Computed values

Crystal  Space group  System  Functional  Smallest-magnitude principal value of the ¹⁴N hyperfine tensor [MHz]  Intermediate-magnitude principal value of the ¹⁴N hyperfine tensor [MHz]  Largest-magnitude principal value of the ¹⁴N hyperfine tensor [MHz]  Core contribution to A_iso(¹⁴N) [MHz]
GaN  -  nearest-neighbor Cd_Ga–Mn_Ga pair, charge -1, spin 2, about Cs symmetry, nucleus: N with 1 Mn at 1.87 Å, 2 Ga at 1.90 Å and 1 Cd at 2.22 Å, 1.87 Å from the atom with the most spin  HSE06  -0.26  0.94  -5.54  1.07
beta-Si3N4  P63/m  B on Si's site next to Mg on Si's site, charge -2, spin 1/2, about Cs symmetry, nucleus: N with 3 Si at 1.72 to 1.76 Å, 2.87 Å from the atom with the most spin, mean of 2 alike  HSE06  0.74  0.75  9.31  -2.67